Simulation summary

| Crystal | Space group | Functional | Formation energy [eV per atom] |
|---|---|---|---|
| LaZnGa | P63/mmc | DFT-r2SCAN | -0.60 |